Simulation summary

## Li4PbSe2I2 (P4/mmm)
LAK results
effective mass of electrons: 0.28 mₑ

## BeCd4Zn3Te8 (Pm), +2% biaxial strain in (100), no Poisson relaxation
DFT (LDA) results
effective mass of electrons: 0.08 mₑ

## Pb2AlTaO6 (P4/mmm), (001) biaxial strain, ε = -0.5%
DFT-PBEsol results
remark: doubtful
effective mass of electrons: 0.42 mₑ

## Pb2SnTiO6 (P4/mmm), under 4 GPa
DFT-PBEsol results
remark: doubtful
effective mass of electrons: 0.69 mₑ